{"compound": "Ba2CaMoO6", "space_group": "Fm-3m", "system": "(110) surface, 11.8 Å film", "method": "DFT-r2SCAN", "surface energy per unit area [J m⁻²]": 1.0}
{"compound": "NbZrN2", "space_group": "P-6m2", "system": "(11-20) surface, 9.1 Å film", "method": "PET-MAD-S 1.6 (machine-learned potential)", "surface energy per unit area [J m⁻²]": 2.7}
{"compound": "TiSi", "space_group": "Cmmm", "system": "(100) surface plane, 9.0 Å film", "method": "r²SCAN+rVV10", "surface energy per unit area [J m⁻²]": 1.8}
{"compound": "Cs2ZrI6", "space_group": "Fm-3m", "system": "(111) surface plane, 20.0 Å film", "method": "DFT-PBE", "remark": "doubtful: it includes the strain energy of another functional's geometry", "surface energy per unit area [J m⁻²]": 0.0}